Calculated properties

## Na2SrPbCl6 in #146, at the lattice parameters of Na2SrPbBr6
DD-r2SCANH results
calculated band gap: 7.3 eV